At the DFT-HSE06 level, a substitutional Cd impurity at the Zn site (CdZn) in Zn2Sn2PAs3 [C2] (1 in 12) shows a calculated largest energy gap near the Fermi level of 0.864 eV and a calculated occupied-unoccupied gap of 0.864 eV. According to DFT (LDA), a substitutional C impurity at the O site (CO) (4-fold site) in Ca2Ga2O5 [Ima2] (1 in 20) has a calculated largest energy gap near the Fermi level of 1.159 eV and a calculated occupied-unoccupied gap of 1.159 eV. According to DFT-HSE06, a neutral Pt monovacancy (VPt) (next to 2 S and 4 Se) in a sheet of Pt2SSe3 (24-atom cell) has a calculated largest energy gap near the Fermi level of 0.983 eV and a calculated occupied-unoccupied gap of 0.983 eV. At the HSE12 level, a substitutional Ru impurity at the vanadium site (Ru_V) in trirutile Ta2VO6 (1 in 4) (remark: not the ground state) shows a calculated largest energy gap near the Fermi level of 2.104 eV, a calculated occupied-unoccupied gap of 2.104 eV, a cell spin magnetic moment of 9 Bohr magnetons and a highest spin magnetic moment among all atomic sites of 2.371 Bohr magnetons.